With PET-OMat-S (machine-learned potential), we obtain for Au substituting for Pt in Ca2Pt3Sn (R-3m) (1 in 12) a substitutional energy of 0.59 eV. With r2SCAN+SOC, we obtain for Ta substituting for W (site 1 of 2) in hexagonal W₄MoC₅ (P6̄m2, hexagonal) (1 in 16) (remark: doubtful: it includes the strain energy of another functional's geometry) a substitutional energy of -0.27 eV. Calculations on Ca substituting for Cu in stannite Cu₂HgSnTe₄ (1 in 8) with OFR2 (remark: doubtful: it includes the strain energy of another functional's geometry) yield a substitutional energy of -1.95 eV. Calculations on Cd substituting for In in trigonal InSiTe₃ (P3̄1m, trigonal) (1 in 6) with optB88-vdW (remark: doubtful: it includes the strain energy of another functional's geometry) yield a substitutional energy of 0.49 eV. Calculations on Li substituting for Ag in chalcopyrite silver aluminum selenide (I4̄2d, tetragonal) (1 in 8) with PBEsol yield a substitutional energy of -1.97 eV. With HSE06, we obtain for Ni substituting for Nb in A15 niobium-germanium (1 in 24) a substitutional energy of -0.01 eV. With r²SCAN, we obtain for Na substituting for Ca (next to 4 Ca and 12 Pt) in monoclinic Ca₃Pt₈In (Cm, monoclinic) (1 in 9) a substitutional energy of 1.43 eV. With PBEsol, we obtain for Te substituting for As (site 1 of 2) in monoclinic B₅N₃As₂ (Cm, monoclinic) (1 in 6) a substitutional energy of 3.97 eV. Calculations on Ti substituting for Cr (6-fold site) in cubic Nb₃Cr₃C (Fd3̄m, cubic) (1 in 12) with r²SCAN yield a substitutional energy of -0.08 eV. With vdW-DF-cx, we obtain for Pb substituting for Ni in tetragonal ZrNi₂Si₂ (I4/mmm, tetragonal) (1 in 10) (remark: doubtful: it includes the strain energy of another functional's geometry) a substitutional energy of 4.75 eV. With PBEsol, we obtain for I substituting for Se (site 2 of 2) in trigonal Pb₆SSe₂Te₃ (P3m1, trigonal) (1 in 8) (remark: doubtful) a substitutional energy of 0.14 eV. With PBEsol, we obtain for Cd substituting for Mn in hexagonal Nb₃MnS₆ (P6₃22, hexagonal) (1 in 4) a substitutional energy of 0.45 eV. With HSE06, we obtain for Hg substituting for Ga in tetragonal GaAl₂P₂Sb (I4̄m2, tetragonal) (1 in 5) (remark: doubtful: it includes the strain energy of another functional's geometry) a substitutional energy of 1.73 eV. With r²SCAN, we obtain for Ga substituting for vanadium in tetragonal ZnV₂O₄ (I4₁/amd, tetragonal) (1 in 8) (remark: doubtful: the cells may be in different spin or electronic states, so their differences needn't come from the stated change) a substitutional energy of 1.22 eV. Calculations on Ga substituting for Zn (4-fold site) in tetragonal Ba₂MgZn₃Si₄ (P4̄m2, tetragonal) (1 in 12) with PET-OMat-S (machine-learned potential) yield a substitutional energy of -0.13 eV. With SevenNet-l3i5 (machine-learned potential), we obtain for Zr substituting for La in LaAuS2 (Pbcm) (1 in 8) a substitutional energy of 2.36 eV. With r²SCAN, we obtain for Zn substituting for B in CuBS2 (I-42d) (1 in 10) a substitutional energy of -0.27 eV. With HSE06, we obtain for C substituting for N in Ga4NPAs2 (Pmm2) (1 in 4) a substitutional energy of 1.91 eV. With HSE06, we obtain for In substituting for Zn in monoclinic ZnTiNb₂O₈ (P2, monoclinic) (1 in 4) a substitutional energy of 1.01 eV. With SCAN+rVV10, we obtain for Bi substituting for Hg in monoclinic mercury(II) cyanamide (P2₁/c, monoclinic) (1 in 8) (remark: doubtful: the cell isn't fully relaxed) a substitutional energy of 0.38 eV. With MACE-MPA-0 (machine-learned potential), we obtain for As substituting for Sb in Lu3Au3Sb4 (I-43d) (1 in 16) a substitutional energy of 0.07 eV. Calculations on Si substituting for O in ilmenite CdSnO3 (R-3) (1 in 24) with PBEsol+D3(BJ) (remark: doubtful: it includes the strain energy of another functional's geometry) yield a substitutional energy of 5.32 eV. With PBEsol+D3(BJ), we obtain for Pb substituting for In in CuAu-ordered CuInS2 (P-4m2) (1 in 8) (remark: doubtful: it includes the strain energy of another functional's geometry) a substitutional energy of 1.41 eV. With r²SCAN, we obtain for Cu substituting for Rh (site 2 of 3) in orthorhombic La₂ScRh₄Si₃ (C222, orthorhombic) (1 in 12) a substitutional energy of 1.84 eV. Calculations on Ni substituting for Co in tetragonal Co₈PdS₈ (I4/mmm, tetragonal) (1 in 16) with MACE-MPA-0 (machine-learned potential) yield a substitutional energy of 0.22 eV. With optPBE-vdW, we obtain for Mn substituting for Mg (4-fold site) in Mg9Si5 (P63/m) (1 in 18) (remark: doubtful: it includes the strain energy of another functional's geometry) a substitutional energy of 0.69 eV. Calculations on Zr substituting for Ti in Ti2In5 (P4/mbm) (1 in 8) with PBEsol yield a substitutional energy of -0.33 eV. With SOGGA11, we obtain for Cl substituting for Te (next to 6 Sb) in rhombohedral GST124 (R3m, rhombohedral) (1 in 28) (remark: doubtful: it includes the strain energy of another functional's geometry) a substitutional energy of 1.27 eV. With r2SCAN-L, we obtain for P substituting for Te in tetragonal ScPd₅Te (P4/mmm, tetragonal) (1 in 4) (remark: doubtful: it includes the strain energy of another functional's geometry) a substitutional energy of -0.32 eV. With TM, we obtain for Pb substituting for Bi (site 3 of 4) in monoclinic ScBi₄SbTe₉ (Cm, monoclinic) (1 in 12) (remark: doubtful: it includes the strain energy of another functional's geometry) a substitutional energy of 0.26 eV. With HSE06, we obtain for Hf substituting for Ta in Ta2Nb2MoP5 (P-6m2) (1 in 6) (remark: doubtful: it includes the strain energy of another functional's geometry) a substitutional energy of -0.36 eV. With PBEsol, we obtain for Gd substituting for W in wolframite nickel tungstate (1 in 4) (remark: not the ground state; doubtful) a substitutional energy of 0.08 eV.